First-principles data

DFT (r2SCAN) run on CsCuS2 in Cmcm, non-spin-polarized finished: ΔEf = -0.7 eV per atom